Simulation summary

| formula | symmetry | system | functional | remark | result | observed |
|---|---|---|---|---|---|---|
| magnesium titanate (MgTiO3) | R3m, No. 160 | - | DFT (PBEsol) | - | computed Eg^dir 3.174 eV | MgTiO3 (geikielite, R-3): band gap = 3.7 eV |
| Bi2Te2Se | - | isolated sheet, biaxially strained in plane by +1.6% | DFT (LDA) | - | CBM depth below vacuum 5.0 eV | - |
| W2TiHfSi4 | Pmm2, No. 25 | - | AM05 | - | average DOS within approximately ±0.2 eV of the Fermi level 0.457 states/eV per atom | - |
| CoNb | Pm-3m, No. 221 | uniaxial strain ε = +0.5% along [111] | DFT (PBEsol) | - | average DOS within approximately ±0.4 eV of the Fermi level 1.144 states/eV per atom; largest atomic spin magnetic moment 1.127 Bohr magnetons; strain energy per atom 0.113 meV atom⁻¹; tension-positive uniaxial stress 0.731 GPa | - |
| WMoSe2Te2 | P-6m2 | -0.5% biaxial strain in the (0001) plane | HSE06@PBE | doubtful: the step to a band edge, which was taken from another method's bands, may not hold here | computed band gap 1.2 eV | - |
| Al2FeLa3O9 | P4/mmm, No. 123 | biaxial ε∥ = +0.8%, (001) plane | PET-OMat-S (machine-learned potential) | - | cell volume per atom 11 Å^3/atom | - |
| wurtzite ZnSe | P63mc | - | DFT (r2SCAN) | - | computed Eg^dir 1.919 eV | band gap = 2.83 eV (wurtzite, 300 K) |
| BeKSb | P6_3/mmc, No. 194 | - | PET-MAD-S 1.6 (machine-learned potential) | - | Hill shear modulus 25.09 GPa; E_VRH 59.95 GPa; polycrystalline Poisson's ratio ν (Hill average) 0.195; longitudinal sound speed in the polycrystalline material 4.422 km/s; aggregate shear-wave velocity VS 2.723 km/s; elastic-constant Debye temperature TD 295.3 K | - |
| zirconium disulfide (ZrS2) | - | isolated sheet | hybrid DFT (HSE06) | - | IP 7.0 eV | - |
| tin monoxide (SnO) | - | isolated sheet, in-plane uniaxial ε = +0.75%, ⊥ shortest lattice translation | PBE+SOC | - | computed band gap 3.0 eV | - |
| GeBiSbTe4 | - | isolated sheet, biaxially strained in plane by +1% | DFT (PBE) | doubtful | CBM depth below vacuum 4.3 eV | - |
| BaSrHf2O6 | P4/mmm | +3% biaxial strain in the (110) plane, other dimensions held | PET-OMAD-S (machine-learned potential) | - | strain energy per atom 28.56 meV atom⁻¹; average of the two in-plane principal stresses (tension taken as positive) 10.15 GPa | - |
| AlGaCu2O4 | P2/m, No. 10 | at 2.5 GPa | DFT (PBE) | - | a-axis length 5.090 Å; lattice constant b 2.929 Å; cell length c 5.973 Å; ρ_calc 5.596 g/cm3; nearest-neighbor distance averaged over all atoms 1.892 Å; shortest O–neighbor distance in the first coordination shell 1.867 Å | - |
| AgIrMoNb | Pmm2, No. 25 | - | rSCAN | - | computed band gap 0.0 eV | - |
| ReWSe4 | P-6m2, No. 187 | - | rev-vdW-DF2 | - | total magnetic moment per atom 0.1 Bohr magnetons per atom | - |
| PdSn | Pnma | -0.5% biaxial strain in the (010) plane | RPBE | - | average DOS within approximately ±0.2 eV of the Fermi level 0.269 states/eV per atom; strain energy per atom 0.156 meV atom⁻¹; average of the two in-plane principal stresses (tension taken as positive) -0.345 GPa | - |